The Fe_Ga–Sn_Ga center in wurtzite GaN (P6_3mc) (charge +1, spin 5/2, about Cs symmetry, nucleus: Fe with 4 N at 1.95 to 1.99 Å, part of the defect and with the most spin) was studied in r2SCAN on HSE06 geometries (remark: transition-metal guests' couplings missed their lab check; the orbital term is left out, and may be large), where its ⁵⁷Fe isotropic HFC constant equals -10.7 MHz and its iron-57 axial hyperfine constant (A∥ − A_iso)/2 equals 0.05 MHz.